crystal  symmetry  case  theory  remark  result
Rh (elemental rhodium)  Fm-3m, no. 225  freestanding 1.1-nm-thick (111)-oriented thin film, 5 atomic layers, with 8 Cl atoms/nm² adsorbed in an ordered layer on the top face, 300 K, current along [1-21]  r2SCAN  not checked against measurements; the adsorbed atoms are so close that they probably repel and overlap  ballistic conductance per unit width at E − E_F = -0.2 eV 23.5 G₀/nm; ballistic conductance per unit width at E − E_F = -0.1 eV 22.3 G₀/nm; ballistic conductance per unit width at E − E_F = +0.1 eV 21.3 G₀/nm; ballistic conductance per unit width at E − E_F = +0.2 eV 21.3 G₀/nm
Cu (copper)  Fm-3m, no. 225  freestanding 1.79-nm-thick (100)-oriented thin film, 10 atomic layers, 300 K, current along [011]  PBEsol on rescaled r2SCAN geometries  not checked against measurements  width-normalized ballistic conductance 27.0 G₀/nm; Sharvin conductance per unit cross section G_Sh/A 1.18 ×10¹⁵ S/m²; ballistic conductance per area normalized to the bulk value 0.994; CRTA conductivity divided by the bulk value at identical τ 0.939
MoSi2 (moly disilicide)  I4/mmm, no. 139  freestanding 0.68-nm-thick (110)-oriented thin film, 3 atomic layers, with 5.6 O atoms/nm² adsorbed in an ordered layer on the top face, 300 K, current along [1-10]  RPBE on rescaled r2SCAN geometries  not checked against measurements  ballistic conductance per unit width at E − E_F = -0.2 eV 3.78 G₀/nm; ballistic conductance per unit width at E − E_F = -0.1 eV 3.06 G₀/nm; ballistic conductance per unit width at E − E_F = +0.1 eV 3.62 G₀/nm; ballistic conductance per unit width at E − E_F = +0.2 eV 3.78 G₀/nm
Ru  P63/mmc  free-standing 1.07 nm thick (0001) film, 5 atomic layers, with 7.9 F atoms/nm² adsorbed in an ordered layer on the top face, 300 K, current along [11-20]  RPBE on rescaled r2SCAN geometries  not checked against measurements  ballistic conductance per unit width at E − E_F = -0.2 eV 16.8 G₀/nm; ballistic conductance per unit width at E − E_F = -0.1 eV 18.8 G₀/nm; ballistic conductance per unit width at E − E_F = +0.1 eV 20.2 G₀/nm; ballistic conductance per unit width at E − E_F = +0.2 eV 20.1 G₀/nm